crystal  space group  case  functional  remark  result
PtSi4C4Sn  P3m1  +0.5% biaxial strain in the (11-20) plane  PBEsol  -  frequency of the lowest Γ-point optical mode (negative values denote imaginary frequencies) 50.41 cm⁻¹
Ge3S4Te2  P-3m1  -  rVV10  -  cell volume per atom 23.4 Å^3/atom
Ge3Si5  P-4m2  +3.6% biaxial strain in the (110) plane, other dimensions held  r2SCAN  -  calculated direct band gap 0.854 eV
Hf2PdCu  P4/mmm  -  LAK  doubtful: it includes the strain energy of another functional's geometry  ΔHf -0.26 eV per atom
HfZrO4  Cmmm  at 3 GPa  r2SCAN  -  unit cell dimension a 6.807 angstrom; lattice constant b 6.822 angstrom; c 3.224 angstrom; density 7.403 g/cm3; mean NN distance 2.075 angstrom; shortest center-to-vertex distance in the Hf coordination polyhedron 2.065 angstrom
Al2Ga2NAs3  Cm  -  PBE0  -  calculated direct band gap 0.929 eV
Ti2Al  P63/mmc  -  PBEsol  -  density of states within about 0.2 eV of the Fermi energy 1.131 states/eV per atom
Ta3VC4  Pm-3m  -  PBEsol  -  calculated band-gap energy 0.00 eV